Computed values

## Cu2O(100) with 5.6 bridging OH per nm² (a model of copper's native oxide) versus amorphous SiO2 with 4.1 OH per nm², initial uptake of HfCl4 after the inhibitor butylphosphonic acid (100 Pa; a full layer wherever it stays), precursor at 10 Pa
transition-state theory on optB88-vdW//r2SCAN+rVV10 (no better than guessing on published processes) results
remark: r2SCAN+rVV10 missed its lab check on sticking probabilities; first steps on ideal surfaces, not a film's selectivity; one patch of a glass that a learned potential made; the slab has a lower form; this approach missed its lab check on selectivity; uptake on SiO2 may be too high; uptake on oxidised Cu may be too low
log10(rate on oxidised Cu / rate on SiO$_2$) at 150 °C: -52.3
log10(rate on oxidised Cu / rate on SiO$_2$) at 250 °C: -43.1
log10(rate on oxidised Cu / rate on SiO$_2$) at 350 °C: -36.8